Calculated properties

We ran r2SCAN meta-GGA on Rb2K3PuO6 (space group No. 12) and found that its atomic volume is 19.1 Å³ per atom.